Calculated properties

gas-phase dissociative ionization e⁻ + ScCl2(OiPr) → ScCl2 + OiPr⁺ (rearranged) + 2 e⁻ by PBE0-D3(BJ)//ωB97X-D3(BJ) (remark: not checked against measurements) => thermochemical onset at 0 K 10.73 eV
the reaction O2* → 2 O* on Si-terminated tetragonal MoSi2(112) precovered with 7.3 O per nm², 1.24 nm² cell by harmonic transition-state theory on RPBE//rev-vdW-DF2 (remark: the surface itself rearranges; the layer rearranges into a lower form than its reference; an adsorbed state may be short-lived; it may split as it lands; the layer has a lower arrangement that the search missed; counts from the reactant's rearranged layer; the top may be too high, as its layer is in a higher form than the reactant's; may include a further rebuilding of the surface) => log₁₀ of the forward rate constant k_f (s⁻¹) at 200 °C 6.2, log₁₀ of the forward rate constant k_f (s⁻¹) at 300 °C 7.4, log₁₀ of the forward rate constant k_f (s⁻¹) at 400 °C 8.3
a-InGaZnO (In:Ga:Zn = 10:1:1), O atom (bonded to 4 In; 3.56 Å from the defect) at an O vacancy holding one H (charge +1; as H on metal; the missing O was bonded to 4 In; nearest metals In at 2.2 Å, In at 2.2 Å, In at 2.5 Å, In at 3.1 Å and Zn at 3.4 Å) by LAK on r2SCAN geometries (remark: such values missed their lab check; a learned potential made the glass; the sign means little, as η is near 1) => C_Q(¹⁷O) 2.06 MHz
the reaction SiHI* → SiI* + H* on Si/Ti-terminated C54-TiSi2(131) (axes a < b < c) by RPBE//rev-vdW-DF2 (remark: not checked against measurements; the surface itself rearranges) => reaction energy relative to isolated adsorbed species, without coadsorbate interactions 0.75 eV
Zn-site-doped InGaZnO4 (R3m, Sn/(Sn + Zn) = 6.25 at.%, N_Sn = 7.7×10²⁰ cm⁻³), crystalline, Ga and Zn in distinct layers, ordered neutral dopants, lattice constants fixed at pristine r2SCAN values, SOC neglected by r2SCAN meta-GGA (remark: not checked against measurements; its carriers just fill a band of the ordered array, and might be free in a random alloy) => valence-band shift ΔE_v relative to the undoped crystal, aligned at the host cores -0.069 eV, VBM spectral weight 87 %, projection of the VBM state onto Sn 0.1 %, CBM shift upon doping, with host-core alignment -0.171 eV, spectral weight retained by the conduction band edge 95 %, Sn character at the bottom of the conduction band 3.6 %
atomic Cl adsorbed on Al-terminated θ-CuAl2(001) precovered with 2.7 Al per nm², in-plane cell area 1.46 nm² by rev-vdW-DF2 => shortest Cl-Al distance (adsorbate Cl, surface Al) 2.14 angstrom
gas-phase reaction SiH2(NMe2)2 + NH3 → SiH(NH2)(NMe2)2 + H2 by r2SCAN-D4//PBE0-D3(BJ) => reaction enthalpy change, ΔH_rxn (298 K) -59.5 kJ mol⁻¹
clean Si(001)-2×1, strained by −1.5% in its plane, reaction SiH4(g) → SiH3* + H* (dissociative adsorption) at the two atoms of one dimer (bare Si and bare Si), 2.29 nm² cell by r2SCAN+rVV10 => transition-state interatomic distance of the Si–Si bond made in the reaction 2.77 angstrom, d(H–Si) at the TS (bond formed) 1.60 angstrom, TS bond length of the Si–H bond that is cleaved 1.74 angstrom, lower bound on ν‡ (imaginary mode, absolute value) 182 1/cm
Ga vacancy with added 3 H near the interface of amorphous SiO2 on amorphous InGaZnO4 (model 2), at a depth of 2.4 Å in amorphous InGaZnO4 from interface 1 by HSE06 hybrid DFT (remark: one site in one model; shallow levels aren't counted; includes a wider rearrangement of the stack) => most stable defect charge state with the Fermi energy at the amorphous InGaZnO4 valence-band edge 4 e, stable charge state with the Fermi level at the conduction band minimum of a-InGaZnO4 0.00 e
bare β-Si3N4 (0001) surface, C atom (in C2H5Zn; bonded to 3 H and C) of reacted ZnEt2 (split into C2H5Zn (on N and Si) and C2H5 (on Si)), surface coverage 0.67 nm⁻² by r2SCAN ΔSCF on r2SCAN+rVV10 geometries (remark: not checked against measurements; the surface is metastable, as it has a lower form; other products may be lower) => core-level C 1s binding-energy shift (relative to C bonded to 3 H and C in gaseous ZnEt2) -0.09 eV, initial-state part of the C 1s shift (relative to C bonded to 3 H and C in gaseous ZnEt2) 1.13 eV, final-state (screening) part of the C 1s shift (relative to C bonded to 3 H and C in gaseous ZnEt2) -1.22 eV
H2S adsorbed on α-quartz SiO2(10-10) with 7.6 vicinal silanols per nm², coverage 0.76 per nm², intact by RPA+rSE@PBEsol//r2SCAN+rVV10 (remark: the same calculation in CCSD(T)-corrected RPA+rSE missed its lab check) => adsorption energy, negative when adsorption is favourable -0.35 eV
Ru(CO)4/Ru(0001) by rev-vdW-DF2 (remark: some starts fell apart, so it may be short-lived) => change in zero-point energy upon adsorption -0.05 eV, net QTAIM charge on the adsorbate -1.27 e, work function shift on adsorption at 1 adsorbate per 1.02 nm² 0.48 eV, upper end of the adsorbate's harmonic vibrational spectrum 1997 1/cm
amorphous InGaZnO4 of low density (5.53 g/cm³), O atom (bonded to 2 In, 1 Ga and 1 Zn; 2.55 Å from the defect) at interstitial H (charge -1; as H on metal; nearest metals Ga at 1.6 Å, Zn at 2.0 Å, Ga at 2.6 Å, Zn at 3.1 Å and In at 3.2 Å) by LAK on r2SCAN geometries (remark: such values missed their lab check; a learned potential made the glass; usually not the lowest form at this charge) => C_Q(¹⁷O) -1.94 MHz
individual Re atom on a free-standing 1H-MoS2 membrane with a single-atom Mo vacancy by r2SCAN+rVV10 (remark: not checked against measurements; the atom falls into the opening, which then holds it; leaving the opening costs more) => trans-sheet penetration energy barrier measured from the as-landed position 0.00 eV
gaseous InEt3 by PBE0-D3(BJ) => r(In-C) between the central atom and the ligand 2.179 angstrom, intrinsic atomic orbital charge on the central In 0.94 e, q(In) of the central atom from Bader analysis 1.20 e
gas-phase dissociative electron attachment e⁻ + CoCp(CO) → Co(CO) + Cp⁻ by B2GP-PLYP-D3(BJ)//ωB97X-D3(BJ) (remark: not checked against measurements) => thermochemical onset at 0 K 2.24 eV
Cd adatom on free-standing graphene with a divacancy having 4 edge C atoms substituted by N by HSE06+rVV10 on r2SCAN+rVV10 geometries (remark: the same calculation in r2SCAN+rVV10 missed its lab check) => maximum binding energy over all sites, relative to the free atom (positive = bound) 2.01 eV, E_TS (through-sheet penetration, free atom = 0) -1.33 eV, energy of the lowest-energy site referenced to the adatom on the pristine sheet -1.83 eV, energy relative to an adatom on the pristine sheet at the transition state for passing through -1.15 eV
bare (100) face of silicon (asymmetric dimers, p(2×2) periodicity) versus noncrystalline SiO2 carrying 4.1 OH groups per square nanometre, initial uptake of SiH3Cl with no inhibitor, at 10 Pa precursor by transition-state theory on rev-vdW-DF2//r2SCAN+rVV10 (no better than guessing on published processes) (remark: this method missed its lab check on sticking probabilities; first steps on ideal surfaces, not a film's selectivity; one patch of a glass that a learned potential made; the slab has a lower form; this approach missed its lab check on selectivity) => log10[r_uptake(bare Si)/r_uptake(SiO2)] at 400 °C 6.2, log10[r_uptake(bare Si)/r_uptake(SiO2)] at 500 °C 5.2
the aqueous oxidation of the Si-H bond of SiH2(SiH3)-H (a cluster model of silicon) by peracetic acid, 3 further explicit waters, etchant at 1 mol/L, multistep oxidation by DLPNO-CCSD(T)/CBS//B3LYP-D4 plus ωB97M-V/SMD solvation (remark: this method missed its lab check; the change with temperature is unreliable) => log₁₀(k_TST/s⁻¹) per bond (80 °C, [etchant] = 1 M) -9.9
Hf in place of one Al atom 4.9 Å below the Al/Sc-terminated Al3Sc(111) surface by RPBE on rescaled rev-vdW-DF2 geometries (remark: the same calculation in rev-vdW-DF2 missed its lab check on pure metals) => Hf_Al defect formation energy with chemical potentials from solid Hf and solid Al 1.12 eV
solid Zr(C13H21)(Me)3 (C13H21 has SMILES CC(C)(C)c1cc[c-](C(C)(C)C)c1), molecular crystal, space group P21/c, Z = 4 in the primitive cell, hypothetical structure based on the Hf analogue by r2SCAN-D4//rev-vdW-DF2 (remark: the same calculation in rev-vdW-DF2 missed its lab check on differences between like compounds) => sublimation energy excluding zero-point and thermal contributions 84.4 kJ mol⁻¹, Δ_subH at 298 K (approximated by static Δ_subE − 2RT) 79.4 kJ mol⁻¹, D4 dispersion correction to the static sublimation energy 61.1 kJ mol⁻¹
monoclinic ZrO2 (No. 14), carbon on the oxygen site (CO), charge +2, spin 1, on the O site with 3 Zr at a mean 2.09 Å, about C1 symmetry, nucleus: Zr with 6 O at 2.03 to 2.32 Å and 1 C at 2.44 Å, 2.44 Å from the atom with the most spin by r2SCAN on HSE06 geometries (remark: this charge is never the stable one; the ground state is unsure; the isotropic part is numerically unsure by about 3 MHz; the isotropic part lacks core polarization; in a test radical the isotropic part was over 25% off the all-electron value) => ⁹¹Zr Fermi contact term A_iso -22.7 MHz
lanthanum silicide (LaSi2) (No. 141), silicon vacancy (VSi) by r2SCAN + transition-state theory with r2SCAN vibrations (remark: this method missed its lab check on diffusion in compounds) => base-10 logarithm of the c-axis defect diffusivity in cm²/s at 300 °C -7.5
gas-phase reaction Ru(C6H6)(cod) → Ru(cod) + C6H6, cod: 1,5-cyclooctadiene by ωB97M-V//PBE0-D3(BJ) (remark: not checked against measurements; unsure, as CCSD(T) disagrees) => BDE at 298 K 248.2 kJ mol⁻¹, Gibbs energy change on reaction at 298 K and 1 bar 195 kJ mol⁻¹, Gibbs energy change on reaction at 500 K and 1 bar 157 kJ mol⁻¹, Gibbs energy change on reaction at 700 K and 1 bar 121 kJ mol⁻¹